crystal	space group	functional	B_0 [GPa]
tetragonal SrCoSi6	P4/mmm, #123	DFT-PBEsol	103